Within transition-state theory on HSE06-D3(BJ)//r²SCAN+rVV10, the reaction O-H* + MoCl5 → O-MoCl4* + HCl at a full inhibitor layer of (dimethylamino)trimethylsilane (bound by SiMe3(NMe2) + H* → SiC3H9* + C2H7N; 2.8 per nm²) on OH-terminated amorphous SiO₂ (4.1 OH nm⁻²) (10 Pa gas pressure, 1.45 nm² cell) (remark: not checked against measurements; an unconfirmed saddle; one patch of a glass that a learned potential made; the slab has a lower form; with estimated vibrations) is found to have a log10 of the first-order rate constant for reaction of the adsorbed species, in s⁻¹, at 400 °C of -5.8.